[DFT (r2SCAN)] YLaAl2Si2 (Imm2) (remark: doubtful: it includes the strain energy of another functional's geometry): heat of formation = -0.7 eV per atom
[DFT-PBE] MgCdZnO3 (Imm2): heat of formation = -1.7 eV per atom
[PET-OMAD-S (machine-learned potential)] Cu2SiP2Cl2 (Fmm2) (remark: doubtful: it includes the strain energy of another functional's geometry): heat of formation = -0.2 eV per atom
[WC] YScO3 (Imma) (remark: doubtful: it includes the strain energy of another functional's geometry): heat of formation = -3.8 eV per atom